## tetragonal ordered Zr2In0.5Ga0.5 in P4/mcc, tetragonal
r²SCAN results
ρ × λ (worst axis): 18.1 ×10⁻¹⁶ Ω m²

## orthorhombic LaRh2GeN in Cmcm, orthorhombic
r²SCAN results
5d-projected local density of states at the Fermi level per eV per lanthanum atom: 0.29
4f-projected local density of states at the Fermi level per eV per lanthanum atom: 0.13
4d-projected local density of states at the Fermi level per eV per rhodium atom: 1.04
4s-projected local density of states at the Fermi level per eV per germanium atom: 0.059
4p-projected local density of states at the Fermi level per eV per germanium atom: 0.22
2p-projected local density of states at the Fermi level per eV per nitrogen atom: 0.61